First-principles data

HSE06 on r²SCAN geometries run on amorphous InGaZnO4 (cooled at 270 K/ps), In atom (bonded to 5 O; to 6 O without the defect; 3.95 Å from the defect) at an O vacancy holding two H (charge +2; as one H on metal and a hydroxyl; the missing O was bonded to 1 In, 1 Ga and 2 Zn; nearest metals Ga at 1.8 Å, Zn at 2.1 Å, In at 2.3 Å, Zn at 2.5 Å and Zn at 3.3 Å) (remark: such values missed their lab check, which had only other elements; a learned potential made the glass) finished: quadrupole coupling C_Q of ¹¹⁵In = -334 MHz
transition-state theory on optB88-vdW//r²SCAN+rVV10 run on a-SiO2 (4.1 OH/nm²), tris(acetylacetonato)ruthenium adsorbed on a full inhibitor layer of (dimethylamino)trimethylsilane (bound by SiMe3(NMe2) + H* → SiC3H9* + C2H7N; 2.8 per nm²), less one molecule per cell,, lateral cell area: 1.45 nm² (remark: not checked against measurements; crowded by its periodic images; one patch of a glass that a learned potential made; the slab has a lower form; with estimated vibrations) finished: Arrhenius activation energy of molecular desorption (250 °C) = 1.07 eV, log10 of the rate constant of molecular desorption in s⁻¹ (150 °C) = 6.5, log10 of the rate constant of molecular desorption in s⁻¹ (250 °C) = 9.0, log10 of the rate constant of molecular desorption in s⁻¹ (350 °C) = 10.6
PBE0-D3(BJ)//ωB97X-D3(BJ) run on SeH⁺ + NCO⁻ channel in the electron-impact ion-pair dissociation of gas-phase SeH(NCO) (remark: not checked against measurements) finished: thermochemical threshold energy at 0 K = 8.89 eV
HSE06 ΔSCF on r²SCAN geometries run on amorphous In-Ga-Zn oxide (In:Ga:Zn = 1:3:6), Zn atom (neighbours O at 1.91, 1.96 and 2.01 Å; H at 1.71 Å; nearest metal Zn at 2.89 Å; 1.71 Å from the defect) at interstitial H (charge -1; as H on metal; nearest metals Zn at 1.7 Å, In at 1.8 Å, In at 2.7 Å, Zn at 3.3 Å and In at 3.4 Å) (remark: not checked against measurements; a learned potential made the glass; usually not the lowest form at this charge; without the cell's charged background, about 0.2 eV higher per unit of positive charge) finished: core-level Zn 2p binding-energy shift (relative to its element's mean in the defect-free film) = -0.05 eV
HSE06 hybrid DFT run on hafnium dioxide (No. 29), H_i–O_i, lowest-energy configuration for each charge state (remark: not checked against measurements) finished: lowest principal value of the elastic dipole (positive if it expands the crystal) (charge -3, Fermi level at the valence band top) = 4.0 eV, middle principal value of the elastic dipole (positive if it expands the crystal) (charge -3, Fermi level at the valence band top) = 18.1 eV, highest principal value of the elastic dipole (positive if it expands the crystal) (charge -3, Fermi level at the valence band top) = 26.4 eV
scalar-relativistic ωB97M-V run on V–Xe pair (neutral atoms, isolated), classical trajectories on the repulsive branch of the lowest potential curve found, at the stated c.m. energy (remark: not checked against measurements) finished: momentum-transfer cross section (at 100 eV) = 4.86 Å², momentum-transfer cross section (at 300 eV) = 2.94 Å², momentum-transfer cross section (at 1000 eV) = 1.50 Å², momentum-transfer cross section (at 3000 eV) = 0.773 Å²
PBEsol + Boltzmann transport with a constant mean free path run on IrSn2 (No. 225), r²SCAN geometry (remark: the same calculation in r2SCAN missed its lab check) finished: apparent carrier density from the size of the mean Hall coefficient at 295 K = 1.56 ×10²² cm⁻³, Hall mobility at 295 K per nm of mean free path = 3.46 cm²/(V s)
r²SCAN+rVV10 run on amorphous WO3 with 4.1 OH per nm² (a model of tungsten's native oxide), carrying the product of O-H* + MoO2Cl2 → O-MoO2Cl* + HCl, reaction MoO2Cl* + H2 → MoHOCl(OH)*, lateral cell area: 1.46 nm² (remark: one patch of a glass that a learned potential made; the precursor's own reaction is doubtful) finished: Bader charge of the reacting Mo atom at the transition state = 2.59 e, Bader charge of the reacting O atom at the transition state = -0.87 e